DFT results

Crystal & Symmetry & Case & Functional & Remark & log₁₀ D*(Na) (value or upper bound, 600 K, 2% Na vacancies, MD with a DFT-corrected MLIP) [cm²/s] & log σ$_{ion}$ (or upper bound) for Na at T = 600 K and 2% Na-site vacancy concentration [log₁₀ of S/cm] \\
\hline
KNaTiO3 & C2/c & element: Na, temperature: 600, vacancies: 2 & PET-MAD corrected by r²SCAN, by classical dynamics & an upper limit & -7.86 & -3.32 \\